Task: estimate the HSE06 hybrid DFT result for LuMoO4 in I41/amd.
Answer: largest local spin magnetic moment μ$_{spin}$ 0.434 μB

Task: estimate the optB88-vdW result for C$_6$H$_6$Cl$_6$FeO$_9$Ru$_2$ in P-1, no. 2 (at 1.5 GPa).
Answer: largest local spin magnetic moment μ$_{spin}$ 3.516 μB

Q: What does MS0 give for CoCuO$_4$ (cobalt copper oxide) in I4$_1$md, no. 109 (at 4 GPa) (remark: doubtful: the run may have ended in a false, metastable or unconverged electronic or spin state)?
A: The largest local spin magnetic moment μ$_{spin}$ is 0.675 μB.

Q: What does rev-vdW-DF2 give for AgCrP2S6 in P2/c (+2.4% uniaxial strain along [001], other dimensions held) (remark: not the ground state)?
A: The largest local spin magnetic moment μ$_{spin}$ is 2.829 μB, the energy relative to the unstrained structure is 3.413 meV per atom and the uniaxial normal stress (compression negative) is 2.365 GPa.